DFT results

Task: estimate the r²SCAN result for Mg$_{2}$S$_{2}$Br$_{3}$ (space group P$\bar{1}$, #2).
Answer: average volume per atom 29.1 Å3/atom